Calculated properties

At the RPBE level, Mn2RuAg(112) surface (I4/mmm) shows a DFT (RPBE) adsorption energy for H* of -0.69 eV, a DFT (RPBE) adsorption energy for N* of -0.87 eV and a RPBE adsorption energy of H relative to that of N of 0.18 eV. At the RPBE level, the (001) surface of Ta3AuSnC2 (P2/m) (slab: large) shows a DFT (RPBE) adsorption energy for H* of 0.57 eV.